Calculated properties

We ran SCAN+rVV10 on thulium nickel germanide (TmNiGe) (P6₃/mmc) and found that its D(E) averaged from about 0.2 eV below to about 0.2 eV above E_F is 1.318 states/eV per atom, its spin polarisation in the vicinity of the Fermi level is -51.25 % and its largest single-site spin moment (m_max) is 1.743 Bohr magnetons.
When indium manganese vanadium chloride (InMnVCl₆) (P312) is calculated with GGA-PBEsol, the D(E) averaged from about 0.2 eV below to about 0.2 eV above E_F is 0.657 states/eV per atom, the spin polarisation in the vicinity of the Fermi level is 100 % and the largest single-site spin moment (m_max) is 4.223 Bohr magnetons.
We ran HSE on Au2AgZn (P4/mmm) and found that its D(E) averaged from about 0.2 eV below to about 0.2 eV above E_F is 0.232 states/eV per atom and its Fermi-surface average of v_F is 13.80 10⁵ m/s.
We ran TM on Ni2Cu3Ag3Al2 (Pm) and found that its D(E) averaged from about 0.2 eV below to about 0.2 eV above E_F is 0.534 states/eV per atom, its spin polarisation in the vicinity of the Fermi level is -23.83 % and its largest single-site spin moment (m_max) is 0.388 Bohr magnetons.